Computed values

Q: What does DFT-r2SCAN give for a free-standing 2.96 nm thick (111) film of Ta [Im-3m] (31 atomic layers, 300 K, current along [10-1], by projection on atomic spheres) (remark: magnetic here, unlike the bulk, perhaps spuriously; functionals differ widely on its moments)?
A: The share of the ballistic conductance (layer 13 from the top) is 3.7 %, the share of the ballistic conductance (layer 14 from the top) is 3.6 %, the share of the ballistic conductance (layer 15 from the top) is 3.6 % and the share of the ballistic conductance (layer 16 from the top) is 3.8 %.